{"formula": "Li3CaMnP3", "sg": "R-3", "xc": "GGA-PBE", "formation enthalpy [eV per atom]": -0.64}
{"formula": "ZnSiN2", "sg": "P3m1", "case": "at 4.5 GPa", "xc": "AM05", "theoretical band-gap energy [eV]": 0.95}